DFT results

Q: What does DFT-r2SCAN give for ZrMnGe (P4/nmm, #129)?
A: The absorption of a small sphere in water (400 to 700 nm) is 15 μm²/μm³ and the absorption of a small sphere in water (700 to 1350 nm) is 5.0 μm²/μm³.

Task: estimate the DFT-r2SCAN result for A15 Nb3Au.
Answer: colour CIELAB (L*) 84, colour CIELAB (a*) 0.00, colour CIELAB (b*) 0.00 and colour CIELAB (C*) 0.00

Q: What does r2SCAN+rVV10 give for RbInSe2 (C2/c)?
A: The electrons per atom (filled shells, Rb 4p) is 6.0, the band centre from the valence band top (filled shells, Rb 4p) is -10.27 eV, the electrons per atom (filled shells, In 5s) is 1.0, the band centre from the valence band top (filled shells, In 5s) is -5.48 eV, the electrons per atom (filled shells, In 5p) is 1.6 and the electrons per atom (filled shells, Se 4p) is 4.8.

Task: estimate the DFT-r2SCAN result for Ca2MgCu4Ga3 (P-4m2, #115).
Answer: electrons per atom (filled shells, Cu 3d) 9.7, band centre from the Fermi level (filled shells, Cu 3d) -3.27 eV, electrons per atom (filled shells, Ga 4s) 1.5, band centre from the Fermi level (filled shells, Ga 4s) -6.36 eV, electrons per atom (filled shells, Ga 4p) 3.0 and band centre from the Fermi level (filled shells, Ga 4p) -2.46 eV

Task: estimate the DFT-r2SCAN result for SrSnSe2F (P4/nmm, #129).
Answer: interband ε2 (0.5 eV) 0.03, interband ε2 (0.75 eV) 0.45, interband ε2 (1 eV) 0.79, interband ε2 (1.25 eV) 1.8, interband ε2 (1.5 eV) 3.3 and interband ε2 (2 eV) 1.7

Task: estimate the r2SCAN shifted to the HSE06 gap with spin–orbit coupling result for Cs2NaIrH6 (P-3m1, #164).
Answer: refractive index at long wavelengths 1.74, electronic permittivity 3.03, refractive index at 589 nm 1.78, birefringence at long wavelengths 0.014, birefringence at 589 nm 0.015 and Abbe number 25

Q: What does DFT-r2SCAN give for V4Re (R-3m)?
A: The plasma frequency is 5.52 eV, the rms Fermi velocity is 3.75 ×10⁵ m/s, the resistivity times mean free path is 6.85 ×10⁻¹⁶ Ω m², the lowest plasma frequency is 5.06 eV, the highest plasma frequency is 5.73 eV and the resistivity times mean free path along best axis is 6.31 ×10⁻¹⁶ Ω m².

Task: estimate the DFT-r2SCAN result for ZrNbMo (Imma, #74).
Answer: absorption of a small sphere in water (400 to 700 nm) 10 μm²/μm³ and absorption of a small sphere in water (700 to 1350 nm) 3.5 μm²/μm³

Q: What does r2SCAN+rVV10 give for Y4GeTe3 (Cmmm, #65)?
A: The reflectance (450 nm) is 27 %, the reflectance (550 nm) is 31 %, the reflectance (633 nm) is 30 % and the reflectance (650 nm) is 30 %.

Q: What does DFT-r2SCAN give for NaTl (Cmcm)?
A: The colour CIELAB (L*) is 86, the colour CIELAB (a*) is 0.00, the colour CIELAB (b*) is 5 and the colour CIELAB (C*) is 5.

Task: estimate the r2SCAN+rVV10 result for Dy2Te5O13 (P-1, #2) (remark: 4f levels left out).
Answer: gap slope with pressure -25.7 meV/GPa, calculated gap slope with log volume 1.19 eV, calculated least direct gap slope with log volume -0.16 eV and hydrostatic bulk modulus 46.4 GPa

Q: What does r2SCAN+rVV10 give for C17H14N2O (P-1, #2)?
A: The hole mass (at 7° from b) is 9.1 m_e and the hole mass (at 12° from a) is 15 m_e.